Computed values

Co2BeSi in P4/mmm; PET-OMat-S (machine-learned potential); lowest optical phonon at the zone centre (negative if imaginary) 187.8 cm⁻¹
ordered Sn0.5Si2.5N4 in F-43m; SevenNet-0+D3(BJ) (machine-learned potential); lowest optical phonon at the zone centre (negative if imaginary) 201.3 cm⁻¹
hcp Cu, under biaxial strain of +4.5% in the (0001) plane; LDA; lowest optical phonon at the zone centre (negative if imaginary) 131.9 cm⁻¹
ZrAuP2 in P4/nmm; MACE-MPA-0 (machine-learned potential); lowest optical phonon at the zone centre (negative if imaginary) -74.30 cm⁻¹
Li3NiBa2Si2 in P3m1; PBEsol; lowest optical phonon at the zone centre (negative if imaginary) 31.62 cm⁻¹
Al2GaIn3PN5 in Cm; PET-MAD-S 1.6 (machine-learned potential); lowest optical phonon at the zone centre (negative if imaginary) 64.11 cm⁻¹
C6H15Cl3CuN2O in Pna2_1, at 1.5 GPa; rVV10; lowest optical phonon at the zone centre (negative if imaginary) 37.50 cm⁻¹
Pb4CdS3Se2 in I4/mmm; PET-OMAD-S (machine-learned potential); lowest optical phonon at the zone centre (negative if imaginary) -71.36 cm⁻¹